Computed values

rev-vdW-DF2 run on *MoBr4 → *MoBr3 + *Br on Mo(110) predosed with bromine to 5.3 atoms nm⁻², cell cross-section 1.12 nm^2 (remark: this method missed its lab check on clean surfaces' barriers; the barrier may be too high, as the path starts above the reactants' lowest state; no saddle, and the path may rise further) finished: energy of the proposed path's top relative to the gas-phase reactant = -3.10 eV
RPBE//rev-vdW-DF2 run on SiH4* → SiH3* + H* on Ru(10-15) (remark: it probably has a faster way to split; no saddle, as the path falls straight to the products; a reactant or product has no intact minimum) finished: energy of the proposed path's top relative to the gas-phase reactant = -2.05 eV